The reaction Ru(EtCp)2 → C14H17Ru* + H* (by C-H scission; Ru(EtCp)2 = bis(ethylcyclopentadienyl)ruthenium) at a full inhibitor layer of 1,3-dimethylimidazol-2-ylidene (bound by IMe → C5H7N2* + ½ H2; 3.4 per nm²), less one molecule per cell, on clean copper (111) surface (A = 1.48 nm² per cell) was studied in rev-vdW-DF2//r2SCAN+rVV10 (remark: not checked against measurements), where its adsorbed-product state energy with respect to the isolated reactants equals 0.37 eV. Within rev-vdW-DF2, CH3NH* → CH2NH* + H* on the Al-terminated Al3Ta(110) surface (remark: not checked against measurements) is found to have a reaction energy for separately adsorbed reactants and products of 1.19 eV.